First-principles data

Q: What does r2SCAN+rVV10 give for F$_7$PSi (No. 198)?
A: The incompressibility is 11 GPa.

Task: estimate the HSE06 result for BeSe$_2$Zn (No. 160).
Answer: Raman scattering efficiency of the strongest peak above 50 cm⁻¹ (HSE06) 152.7 10⁻⁹ per cm and steradian, HSE06-calculated total Raman efficiency S$_{tot}$ for shifts above 50 cm⁻¹ without LO lines 457.1 10⁻⁹ per cm and steradian, fraction of the total integrated Raman intensity in the strongest peak (HSE06) 33 % and maximum phonon frequency ω$_{max}$ at Γ (HSE06, no NAC) 521 1/cm

Task: estimate the r2SCAN result for K$_2$NaO$_8$TlZn$_6$ (No. 4).
Answer: lattice thermal conductivity along the most conductive direction at 300 K (BTE, r2SCAN) 1.38 W m⁻¹ K⁻¹

Experimentally, Si2Te3 (hexagonal, P-31c) has a density of 4.53 g/cm³ (X-ray).
Task: estimate the vdW-DF-cx result for Si$_2$Te$_3$ (No. 194).
Answer: D$_{calc}$ 5.62 g/cm³, formation energy with respect to competing phases 23 meV/atom and density of states at the Fermi level 0.25 per eV per atom